Computed values

Within DD-r2SCAN, the Mg_Al-La_Al complex in alpha-Al₂O₃ (lowest-energy structure taken separately for each charge) (remark: the supercell may bias an open shell's anisotropy; not checked against measurements) is found to have a dE_f/dε for biaxial strain in the (001) plane, tension positive, q = 0 of -709 meV/%, a dE_f/dε for uniaxial stress ∥ [100] (ε > 0 in tension, q = 0, min. over orientations) of -301 meV/% and a highest slope of formation energy vs. tensile strain among defect orientations, uniaxial stress along [100], charge 0 of -217 meV/%.